Calculated properties

## Hf3TaPd2 (P4mm)
DFT (PBEsol) results
remark: doubtful: two programs disagree under PBEsol
c-axis resistivity–mean free path product: 21.48 10⁻¹⁶ Ω m²

## Bi3O12Sb3W (R3)
DFT (PBEsol) results
hole effective mass mh* harmonically averaged over directions: 1.109 m0
Voigt–Reuss–Hill shear modulus: 24.08 GPa
isotropic Young's modulus in the Voigt–Reuss–Hill (VRH) scheme: 63.09 GPa
maximum zone-centre vibrational frequency of the computational cell: 811.9 1/cm
ΔH_mix relative to Bi6WO12 (R-3) and Sb6WO12 (R-3): 7.230 meV per atom
Poisson's ratio νH in the Hill approximation: 0.310

## MoPtW2 (P4/mmm)
DFT (PBEsol) results
C33: 415.2 GPa
C44: 188.8 GPa
direction-averaged Drude plasma frequency: 7.532 eV
in-plane Drude plasma frequency: 7.641 eV
unscreened plasma frequency along c: 7.311 eV
orientationally averaged ρλ figure of merit: 5.855 10⁻¹⁶ Ω m²

## Ni2PdPtSi2 (P3m1)
DFT (PBEsol) results
remark: without LO-TO splitting
ω_max(Γ): 385 1/cm

## CoNi3Pd2 (P3m1), at the lattice parameters of CoNi3Cu2
DFT (PBEsol) results
lowest optical-branch frequency at the BZ center (negative for an imaginary mode): 71.13 1/cm

## IrNbW2 (P42/mmc)
r2SCAN meta-GGA results
average volume per atom: 16.0 Å³ per atom

## Cd2OS (Cm)
DFT (PBEsol) results
remark: doubtful: the gap is so narrow that the bands may be crossed or inverted
calculated energy band gap: 0.06 eV

## Ba2O6TaZr (Fm-3m)
r2SCAN meta-GGA results
ρ: 7.462 g cm⁻³
mean nearest-neighbour distance: 2.218 Å
length of lattice vector a: 8.302 Å
average distance from the Zr site to its 6 nearest neighbors: 2.125 Å